W3Mo2 (Fmmm), (010) surface, 4.4 Å film
functional: DFT (PBEsol)
surface energy per unit area: 3.27 J m-2

LaY (10-10) surface (P63/mmc, hexagonal), 12.7 Å thick film
functional: DFT (PBEsol)
remark: doubtful: it includes the strain energy of another functional's geometry
surface energy per unit area: 0.95 J m-2

Ga3Al2As4Sb (Imm2), (010) surface, 6.2 Å film
functional: DFT (PBE)
surface energy per unit area: 0.61 J m-2

orthorhombic palladium monosilicide (0 1 0) surface, 3.4 Å thick film
functional: SevenNet-l3i5 (machine-learned potential)
surface energy per unit area: 1.08 J m-2